| Compound | Method | Remark | 298 K activation enthalpy for the singlet channel measured from the separated-reactant asymptote [kJ mol⁻¹] |
|---|---|---|---|
| the gas-phase protolysis MoF6 + HCl → MoClF5 + HF | PW6B95-D3(BJ)//ωB97X-D3(BJ) | the same calculation in ωB97M-V missed its lab check on activation energies; part of the path wasn't followed, so the barrier may be higher | 86.9 |